compound	symmetry	method	remark	highest phonon wavenumber at q = 0 (without LO–TO splitting) [cm-1]
PbZn2SnTe4	Pmmm	PET-OMat-S (machine-learned potential)	without LO-TO splitting	129
C5H5FBrN	P2_1/m, monoclinic	rVV10	without LO-TO splitting	3177
Fe6PtNi	Fm-3m, cubic	PBEsol	without LO-TO splitting	326
CaPbHgO2Cl2	Cm	MACE-MPA-0 (machine-learned potential)	without LO-TO splitting	543
ordered Cs0.5K0.5InO	Cm, monoclinic	MACE-MPA-0 (machine-learned potential)	without LO-TO splitting	318
Ba2Ag2S2Se	C2/m, monoclinic	MACE-MPA-0+D3(BJ) (machine-learned potential)	without LO-TO splitting	237
Pd3Ta2S8	P-3m1, trigonal	PET-OMat-S+D3(BJ) (machine-learned potential)	without LO-TO splitting	467
CdAs2S4	R-3m	PET-MAD-S 1.6+D3(BJ) (machine-learned potential)	without LO-TO splitting	312
Mg2CuAl	P6_3/mmc, hexagonal	SevenNet-l3i5 (machine-learned potential)	without LO-TO splitting	302
Ba2BiI	P4/mmm, tetragonal	PBEsol	without LO-TO splitting	108
LiGaC4N4	P-43m, cubic	PET-OMAD-S+D3(BJ) (machine-learned potential)	without LO-TO splitting	2264
Dy6Al2O	Fm-3m, cubic	MACE-MPA-0 (machine-learned potential)	without LO-TO splitting	289
LuCoAl2	Cmcm, orthorhombic	PBEsol	without LO-TO splitting	352
ordered Mg0.25Hg0.75S0.5Te0.25Se0.25	Pm, monoclinic	PET-OMat-S (machine-learned potential)	without LO-TO splitting	305
TaHfW4	C2/m, monoclinic	PET-MAD-S 1.6 (machine-learned potential)	without LO-TO splitting	187
TiV4Cr	F-43m, cubic	PBEsol	without LO-TO splitting	415